DFT results

| Formula | Space group | Case | Functional | Remark | Formation energy [eV/atom] |
|---|---|---|---|---|---|
| AgSn | P6$_3$/mmc | - | DFT (LDA) | - | 0.04 |
| Hf$_2$TaNbN$_4$ | P3m1 | P3m1 chemical order, 10% hetero-pairs | TPSS | doubtful: it includes the strain energy of another functional's geometry | -1.43 |